compound; symmetry; system; method; remark; substitution energy [eV]
TiCrIr6; P-6m2, #187; Ir-site Fe (site 2 of 2), 1 in 18; HSE; doubtful; -1.14
ordered Hg0.5Zn0.5S0.75Te0.25; Pm, #6; Zn-site Al (site 2 of 4), 1 in 8; r²SCAN; -; 0.06
Sc3NiGa3Ge2; P31m, #157; Ge-site Pb, 1 in 6; LDA; doubtful: it includes the strain energy of another functional's geometry; 1.43
La2Au3Zn4Ga; P-4m2, #115; Zn-site Al (site 1 of 3), 1 in 16; PET-MAD-S 1.6 (machine-learned potential); -; -0.51
zinc-blende AlN; -; Al-site Ni, 1 in 27; TM; doubtful: it includes the strain energy of another functional's geometry; 4.99
AuCu2Zn; P4/mmm, #123; Zn-site Li, 1 in 8; PET-OMAD-S (machine-learned potential); -; -0.26
Co2FeAl; Fm-3m; Zn substituting for Al, 1 in 8; PET-OMat-S (machine-learned potential); -; 1.17
rock-salt SnSe; Fm-3m, #225; Sn-site Mn, 1 in 16; GGA-PBEsol; doubtful; 0.78
In2Bi2Se5; P-3m1; Ga substituting for In, 1 in 14; LDA; doubtful: it includes the strain energy of another functional's geometry; 0.30
RuIr2Cu2Al4; C2, #5; Ru-site Fe, 1 in 4; GGA-PBEsol; -; -0.66
infinite-layer SrCuO2; P4/mmm; Ge substituting for Cu, 1 in 8; LDA; doubtful: it includes the strain energy of another functional's geometry; -1.55
Ag3BiSe4; Pmn2_1, #31; Se-site Cl (site 1 of 3), 1 in 16; PET-OMAD-S (machine-learned potential); -; -1.02